Compound	System	Theory	Remark	Result
NH2* on (CH3)3CN-precovered Mo(110), 2.9 (CH3)3CN nm⁻²	1.75 nm² cell	optB88-vdW//rev-vdW-DF2	the same calculation in rev-vdW-DF2 missed its lab check on clean surfaces	E_f (vs. NH3(g), H2(g)) -1.10 eV
interstitial F in amorphous Ga-Zn oxide (Ga:Zn = 1:2)	at a site where it rests at charge -1 as a fluoride ion, with F bonded to Ga at 1.95 Å, Zn at 2.09 Å, Zn at 2.41 Å, Fermi level at the conduction band minimum, against ½F2	HISS	a learned potential made the glass; not checked against measurements; one site in one model	energy required to form the defect in charge state -1 -4.38 eV
amorphous indium gallium zinc oxide (In:Ga:Zn = 5:1:3 in atomic ratio) with interstitial hydrogen	mean over 8 sites with 1 In + 1 Zn around the site, Fermi level at the conduction band minimum, against ½H2	hybrid DFT (HSE06)	a learned potential made the glass; not checked against measurements	formation energy in charge state -1 (hydride configurations only for charge -1) 1.34 eV
Ta(CH3)Cl2 on Al-terminated Al3Ta(110)	-	r2SCAN+rVV10//rev-vdW-DF2	the same calculation in rev-vdW-DF2 missed its lab check	formation energy relative to Ta(s), CH4(g), HCl(g) and H2(g) -2.23 eV
CH3C(CH)OH on Ru(0001)	-	optB88-vdW//rev-vdW-DF2	the same calculation in rev-vdW-DF2 missed its lab check	formation energy relative to CH4(g), H2O(g) and H2(g) 2.07 eV
atomic P adsorbed on Si-terminated Mo3Si(110)	-	r2SCAN+rVV10//rev-vdW-DF2	the same calculation in rev-vdW-DF2 missed its lab check	E_f (vs. PH3(g), H2(g)) -1.30 eV
c-CCCHCHCHCH/Rh(111)	-	r2SCAN+rVV10//rev-vdW-DF2	the same calculation in rev-vdW-DF2 missed its lab check; the slab's lower magnetic state isn't used	E_f (vs. CH4(g), H2(g)) 6.76 eV
amorphous indium gallium oxide (In:Ga = 1:2 in atomic ratio) with interstitial fluorine	at a site where it rests at charge -1 as a fluoride ion, with F bonded to Ga at 1.95 Å, In at 2.11 Å, Fermi level at the conduction band minimum, against ½F2	DFT (r2SCAN)	a learned potential made the glass; not checked against measurements; one site in one model	energy required to form the defect in charge state -1 -3.62 eV
interstitial H near the interface of amorphous SiO2 on amorphous InGaZnO4	6.0 Å into the amorphous InGaZnO4 from interface 2, bonded to 1 O at charge +1, bonded to 1 In + 1 Zn at charge -1, Fermi level at the VBM of amorphous InGaZnO4, against H2 molecules	DFT (r2SCAN)	one site in one model; not checked against measurements	formation energy of the +1 charge state -2.29 eV
N_O in amorphous In-Ga oxide (In:Ga = 2:1)	at an O site originally bonded to Ga at 1.92 Å, Ga at 1.93 Å, In at 2.12 Å, In at 2.17 Å, Fermi level at the conduction band minimum, against ½N2 and ½O2	DFT (r2SCAN)	a learned potential made the glass; not checked against measurements, and a related check on crystals missed; a single hole may be bound too weakly; one site in one model	energy required to form the defect in charge state 0 5.04 eV
F_O in low-density a-InGaZnO4 (5.53 g/cm³)	at an O site originally bonded to Zn at 2.07 Å, In at 2.09 Å, In at 2.15 Å, Zn at 2.17 Å, Fermi level at the conduction band minimum, against ½F2 and ½O2	DFT (r2SCAN)	a learned potential made the glass; not checked against measurements; one site in one model; in a larger cell the conduction band may take its electrons; includes a lasting rearrangement of the glass	energy required to form the defect in charge state -1 0.37 eV
Mo(N(CH3)2)N adsorbed on Mo/N-terminated β-Mo2N(001)	-	r2SCAN+rVV10//rev-vdW-DF2	the same calculation in rev-vdW-DF2 missed its lab check	formation energy relative to Mo(s), CH4(g), NH3(g) and H2(g) 1.59 eV
TiBr* on Si-terminated C54-TiSi2(111)	-	RPBE//rev-vdW-DF2	the same calculation in rev-vdW-DF2 missed its lab check	E_form (ref. Ti(s), HBr(g), H2(g)) -2.24 eV
CH3N(C)CH3 on Al/Ni-terminated NiAl(110)	-	RPBE//rev-vdW-DF2	the same calculation in rev-vdW-DF2 missed its lab check	formation energy relative to CH4(g), NH3(g) and H2(g) 4.46 eV
CHCCH on Al-terminated RuAl(100)	-	r2SCAN+rVV10//rev-vdW-DF2	the same calculation in rev-vdW-DF2 missed its lab check	E_f (vs. CH4(g), H2(g)) 4.88 eV
atomic W adsorbed on W(110)	-	r2SCAN+rVV10//rev-vdW-DF2	the same calculation in rev-vdW-DF2 missed its lab check	formation energy against W(s) 1.36 eV
SiHCH3 on Co(0001)	-	RPBE//rev-vdW-DF2	the same calculation in rev-vdW-DF2 missed its lab check	formation energy relative to CH4(g), SiH4(g) and H2(g) -0.48 eV
amorphous indium gallium zinc oxide (In:Ga:Zn = 3:1:2 in atomic ratio) with interstitial oxygen	at a site where it rests at charge 0 as a peroxide ion, with O bonded to Zn at 2.02 Å, and O bonded to Zn at 1.93 Å, Ga at 1.98 Å, In at 2.39 Å, Fermi level at the conduction band minimum, against ½O2	DFT (r2SCAN)	a learned potential made the glass; not checked against measurements, and a related check on crystals missed; one site in one model	energy required to form the defect in charge state 0 1.19 eV; energy required to form the defect in charge state -2 -0.14 eV
ring species CH(SiI2)CHCHCHCH adsorbed on hexagonal-phase MoSi2(10-11) with Si as the outermost layer	-	r2SCAN+rVV10//rev-vdW-DF2	the same calculation in rev-vdW-DF2 missed its lab check; the surface itself rearranges; some starts fell apart, so it may be short-lived	E_f (vs. HI(g), SiH4(g), CH4(g), H2(g)) 3.12 eV
c-C(CH3)N(CH3)SiHN(CH3)/Ir(111)	-	RPBE//rev-vdW-DF2	the same calculation in rev-vdW-DF2 missed its lab check	E_f (vs. CH4(g), NH3(g), SiH4(g), H2(g)) 3.77 eV
O vacancy near the SiO2/strained-Si0.75Ge0.25(001) interface, strain set by Si	4.5 Å into the amorphous SiO2 from interface 2, at a site bonded to 2 Si, Fermi level at the VBM of Si0.75Ge0.25, against O2 molecules	hybrid DFT (HSE06)	one site in one model; not converged with the cell's size; not checked against measurements	formation energy of the +2 charge state 8.00 eV
surface-bound H atom on Si-terminated TaSi2(10-12)	-	optB88-vdW//rev-vdW-DF2	the same calculation in rev-vdW-DF2 missed its lab check	E_f [reference species: H2(g)] -0.33 eV
amorphous In-Zn-O (In:Zn = 1:2) containing one interstitial O2 molecule	at a site beside a void where it rests at charge -1 as a superoxide ion, with O bonded to Zn at 2.08 Å, Zn at 2.15 Å, Zn at 2.49 Å, and O bonded to In at 2.22 Å, In at 2.47 Å, Fermi level at the conduction band minimum, against O2 gas	HSE06 (relaxed in HSE06)	a learned potential made the glass; not checked against measurements, and a related check on crystals missed; without dispersion; one site in one model; includes a lasting rearrangement of the glass	energy required to form the defect in charge state -1 0.79 eV
interstitial molecular O2 in amorphous In-Ga-Zn-O with In:Ga:Zn of 4:1:1	at a site beside a void where it rests at charge 0 as a triplet O2 molecule, with O bonded to no metal, and O bonded to no metal, Fermi level at the conduction band minimum, against O2 gas	DD-PBE0	a learned potential made the glass; not checked against measurements, and a related check on crystals missed; without dispersion; one site in one model	energy required to form the defect in charge state 0 1.25 eV; energy required to form the defect in charge state -1 0.15 eV; energy required to form the defect in charge state -2 -0.96 eV